{"compound": "zinc-blende GaSb", "space_group": "F-43m", "system": "S on Sb's site, in its lowest form at each charge", "method": "DD-r²SCAN", "remark": "not checked against measurements", "principal value of the isotropic elastic dipole tensor, P, for q = +1 and EF = E_VBM (positive = expansive) [eV]": -4.1}
{"compound": "indium phosphide (InP)", "system": "indium interstitial, in its lowest form at each charge", "method": "HSE06", "principal value of the isotropic elastic dipole tensor, P, for q = +3 and EF = E_VBM (positive = expansive) [eV]": 14.6}